Computed values

[HSE06] O vacancy with 2 added H near the a-SiO2/a-InGaZnO4 interface (model 2), 0.4 Å from interface 1 on the amorphous SiO2 side (remark: one site in one model; the passivant doesn't stay bonded at the defect; includes a wider rearrangement of the stack; an unsure charge correction; its depth differs with its charge; this method missed its lab check): ε(+4/+2) − E_VBM, a-InGaZnO4 = 1.77 eV